Simulation summary

Compound, Space group, Method, Shear elastic modulus [GPa], Young's modulus E [GPa], Poisson ratio, Calculated density [g cm⁻³], K [GPa], Universal elastic anisotropy index
SrLu2O4, Fd-3m, r2SCAN meta-GGA, 42.0, 113, 0.35, 7.51, 125, 1.1
Pr4C2Cl5, Immm, r2SCAN meta-GGA, 22.9, 57.6, 0.26, 4.74, 39.4, 1.4